* a-InGaZnO4 cooled at a rate of 270 × 10¹² K/s, Zn atom (bonded to 5 O; to 4 O without the defect; 3.81 Å from the defect) at interstitial H (charge -1; as H on metal; nearest metals Ga at 1.6 Å, Ga at 2.2 Å, In at 2.2 Å, Ga at 2.8 Å and Zn at 3.0 Å): r2SCAN (remark: such values missed their lab check; a learned potential made the glass; usually not the lowest form at this charge) ⁶⁷Zn quadrupole coupling constant (C_Q) 24.2 MHz, EFG asymmetry parameter η 0.47